DFT results

Q: What does RPA@r2SCAN give for Ba2S2Se [C2/m] (remark: doubtful: it includes the strain energy of another functional's geometry)?
A: The ΔE_mix vs. P-1 Ba2Se3 and P-1 Ba2S3 is -45.49 meV per atom.